CuAl (space group C2/m), N_{i}–V_{Al} center, Al(4i) vacancy, first neighbor Cu at 2.43 Å, β = 125°; PBEsol (remark: not checked against measurements; a lower pair with a displaced host atom isn't counted; probably only metastable against splitting into two defects); formation energy relative to that of N's most stable site (extreme Cu-rich limit, where a native defect costs no energy): 0.93 eV; formation energy relative to that of N's most stable site (extreme Al-rich limit, where a native defect costs no energy): 1.86 eV; formation energy relative to that of N's most stable site (chemical potentials midway between their two extremes): 1.40 eV